DFT results

DFT-HSE06 gives Sr2RuCuZn6 (C2/m) (remark: doubtful: it includes the strain energy of another functional's geometry) an E_form of -0.15 eV per atom.

DFT-HSE06 predicts that FeHf3Rh2 (P4/mmm) (remark: doubtful: it includes the strain energy of another functional's geometry) has an E_form of -0.68 eV per atom.

DFT-PBEsol predicts that CGeSi4Sn2 (Pm) has an E_form of 0.34 eV per atom.

SCAN+rVV10 gives BaPPd (I41md) (remark: doubtful: it includes the strain energy of another functional's geometry) an E_form of -1.03 eV per atom.

DFT-PBEsol predicts that SrPdZnGe2 (I-4m2) has an E_form of -0.59 eV per atom.

SG4 gives AsRhSc (Pnma) (remark: doubtful: it includes the strain energy of another functional's geometry) an E_form of -1.16 eV per atom.

MACE-MPA-0 (machine-learned potential) gives MnFe4Ni5 (P4/m) an E_form of -0.05 eV per atom.

r2SCAN+SOC gives Ga2HfTi2 (P4/mbm) (remark: doubtful: it includes the strain energy of another functional's geometry) an E_form of -0.48 eV per atom.

DFT-PBEsol gives Br2CaH2O2Pb (Cm) an E_form of -1.61 eV per atom.

AM05 gives N2ScY (I41/amd) (remark: doubtful: it includes the strain energy of another functional's geometry) an E_form of -2.02 eV per atom.

DFT-r2SCAN gives Ag2GeHgSeTe3 (Cm) an E_form of -0.15 eV per atom.

DFT (LDA) predicts that BaCaAs2 (P-6m2) (remark: doubtful: it includes the strain energy of another functional's geometry) has an E_form of -1.08 eV per atom.

DFT-PBEsol predicts that AlC4Ta2Zr (P1) has an E_form of -0.47 eV per atom.

r2SCAN+D3(BJ) predicts that Bi3S2SbSe4 (Pm) has an E_form of -0.40 eV per atom.

DFT-r2SCAN predicts that GePd3Si2Ti3 (P-6) has an E_form of -0.81 eV per atom.

DFT-r2SCAN predicts that OSZn2 (I-42d) has an E_form of -1.25 eV per atom.

DFT-PBEsol predicts that Bi2O2Sr2Te3 (C2/m) has an E_form of -1.40 eV per atom.

PET-OMAD-S+D3(BJ) (machine-learned potential) gives InAl4P4As (R3m) an E_form of -0.39 eV per atom.

DFT-HSE06 predicts that NaO3 (sodium ozonide) (Imm2) (remark: doubtful: it includes the strain energy of another functional's geometry) has an E_form of -0.35 eV per atom.

DFT-HSE06 gives InOY3 (P63/mmc) an E_form of -1.47 eV per atom.

vdW-DF3-opt1 gives ZnCd3Hg2S6 (P1) (remark: doubtful: it includes the strain energy of another functional's geometry) an E_form of -0.57 eV per atom.

MACE-MPA-0 (machine-learned potential) gives GeO2 (germanium oxide) (C2/m) an E_form of -1.76 eV per atom. In experiments on GeO2 (amorphous), the formation enthalpy is -128.4 kcal/mol (298 K).

SCAN predicts that Hf5MoSi4 (P4/m) (remark: doubtful: it includes the strain energy of another functional's geometry) has an E_form of -0.78 eV per atom.

r2SCAN+D3(BJ) gives a sheet of NbMoS3Se (Cm) (1 layer) (remark: doubtful: it includes the strain energy of another functional's geometry) an E_form of -0.99 eV per atom.